Calculations on beta-MnO2 (space group No. 136) with PBEsol (remark: not the ground state) yield a magnetic moment per atom of 0.99 μB/atom.
Calculations on a freestanding sheet of Cr2SOBr2 with PBEsol yield a magnetic moment per atom of 1.00 μB/atom.
Calculations on L10 NiFe(1 0 1) surface (space group No. 123) (t_film = 12.4 Å) with PBE yield a magnetic moment per atom of 1.66 μB/atom.
With vdW-DF-cx, we obtain for γ-Ni a magnetic moment per atom of 0.63 μB/atom. Experimentally, it has a saturation moment per atom of 0.61 μB (fcc, 298 K).
With PW91, we obtain for KFe2As2(1 0 1) surface (space group No. 139) (t_film = 7.2 Å) a magnetic moment per atom of 0.63 μB/atom.
With PBEsol, we obtain for CoNi (space group No. 166) a magnetic moment per atom of 1.11 μB/atom. Measurements on Co0.5Ni0.5 (alloy, fcc, Fm-3m) find a saturation moment per atom of 1.173 μB (298 K).
With r2SCAN+rVV10, we obtain for a freestanding sheet of TiFeI6 (space group No. 146) (2-layer slab) (remark: doubtful) a magnetic moment per atom of 0.50 μB/atom.
Calculations on AuFeSe2 (space group No. 160) with PBE yield a magnetic moment per atom of 0.95 μB/atom.
Calculations on a (001) slab of Fe3Ni2 (~13 Å slab cut parallel to {100} of the tetragonal parent structure, with Co occupying the outermost Ni sites) with PBEsol yield a magnetic moment per atom of 2.00 μB/atom.
Calculations on bcc Fe with PBEsol yield a magnetic moment per atom of 2.09 μB/atom. In experiments on it, the saturation moment per atom is 2.216 μB (extrapolated to 0 K).
Calculations on CoPd(0 0 1) surface (space group No. 12) (t_film = 17.5 Å) with BLYP yield a magnetic moment per atom of 1.10 μB/atom.
Calculations on TiV3O8(0 1 0) surface (space group No. 71) (t_film = 9.7 Å) with HSE06 yield a magnetic moment per atom of 0.25 μB/atom.
Calculations on alpha-Co2Si with PBEsol yield a magnetic moment per atom of 0.15 μB/atom.
Calculations on Ni2TiO4 (space group No. 227) with LDA yield a magnetic moment per atom of 0.57 μB/atom.
With r²SCAN, we obtain for the (100) surface of NbCrC (space group P4/nmm) (6.2 Å film) (remark: doubtful) a magnetic moment per atom of 0.25 μB/atom.
Calculations on Mg2Mn3O8 (space group No. 12) with r²SCAN yield a magnetic moment per atom of 0.69 μB/atom.